Computed values

According to DFT-PBEsol, Ir1 Ru5 in P6̄m2, hexagonal (+2.4% uniaxial strain along [1-100]) has an average lateral strain of -0.527 %.
According to DFT-PBE, Ge1 Sn1 in P6₃mc, hexagonal (-0.8% uniaxial strain along [11-20]) has an average lateral strain of 0.184 %.
At the PBE+D3(BJ) level, Nb1 S1 Se7 W3 in P3m1, trigonal (-1% uniaxial strain along [1-100]) shows an average lateral strain of 0.170 %.
According to DFT-PBE, CuPt-ordered GaAlAs₂ (+3% uniaxial strain along [0001]) has an average lateral strain of -0.521 %.
According to DFT-PBE, Co1 Cu1 Nb2 in P4/mmm, tetragonal (-3% uniaxial strain along [110]) has an average lateral strain of 1.431 %.
According to DFT-PBEsol, Bi1 Li2 Nb1 O6 in R3̄, rhombohedral (+1.5% uniaxial strain along [0001]) has an average lateral strain of -0.475 %.
According to DFT-PBEsol, Al4 Cu1 Rh1 in I422, tetragonal (+2% uniaxial strain along [001]) has an average lateral strain of -0.535 %.
At the DFT-PBEsol level, wurtzite CdS in P63mc (-1% uniaxial strain along [11-20]) shows an average lateral strain of 0.361 %.
According to DFT-PBE, Hf3Nb3Al2C4 in P-3m1 (-0.75% uniaxial strain along [0001]) has an average lateral strain of 0.165 %.
At the DFT-PBEsol level, Cd1 Hg1 S1 Se1 in R3m, rhombohedral (-0.5% uniaxial strain along [0001]) shows an average lateral strain of 0.156 %.
At the DFT-PBE level, LuNaSSe in I41md (+1% uniaxial strain along [110]) shows an average lateral strain of -0.292 %.
At the PBE+D3(BJ) level, TaNbS4 in P-3m1 (-1.2% uniaxial strain along [1-100]) shows an average lateral strain of 0.206 %.
According to DFT-r2SCAN, Ag1 Ba1 In2 Ir1 in I4mm, tetragonal (+0.5% uniaxial strain along [110]) has an average lateral strain of -0.149 %.
At the DFT-PBE level, BaSrTi₂O₆ (BST50) in P4/mmm, tetragonal (-0.75% uniaxial strain along [001]) shows an average lateral strain of 0.191 %.
According to DFT-r2SCAN, C1 N1 Zr3 in R3̄, rhombohedral (-1.6% uniaxial strain along [0001]) has an average lateral strain of 0.389 %.
According to DFT-PBE, Al4 In1 P5 in R3m, rhombohedral (-2% uniaxial strain along [0001]) has an average lateral strain of 0.436 %.
According to DFT-PBEsol, Pb3 S2 Se1 in P3̄m1, trigonal (+0.75% uniaxial strain along [11-20]) has an average lateral strain of -0.231 %.
At the DFT-PBEsol level, delta-molybdenum mononitride in P6₃mc, hexagonal (+1.2% uniaxial strain along [0001]) shows an average lateral strain of -0.360 %.
At the DFT-PBEsol level, Br2 I1 Tl3 in P6̄m2, hexagonal (+0.5% uniaxial strain along [0001]) shows an average lateral strain of -0.189 %.
At the DFT-PBEsol level, Si6Ge5Sn in P3m1 (-2% uniaxial strain along [0001]) shows an average lateral strain of 0.405 %.
At the DFT-PBE level, MgCdZn2O4 in P3m1 (+1% uniaxial strain along [11-20]) shows an average lateral strain of -0.346 %.
According to DFT-PBEsol, In1 N2 Sc1 in R3̄m, rhombohedral (+1.6% uniaxial strain along [0001]) has an average lateral strain of -0.313 %.
According to DFT-PBE, Mg1 Se1 Sn1 Te1 in P4/mmm, tetragonal (+0.75% uniaxial strain along [110]) has an average lateral strain of -0.117 %.
According to DFT-PBE, In3NPAs in P3m1 (+1.5% uniaxial strain along [0001]) has an average lateral strain of -0.401 %.